First-principles data

Q: What does PBEsol give for AlCu2W [No. 225]?
A: The calculated density is 10.56 g/cm3, the mean nearest-neighbour distance is 2.584 Å, the a-axis lattice constant is 5.967 Å and the average Cu-site bond length (8 nearest neighbors) is 2.584 Å.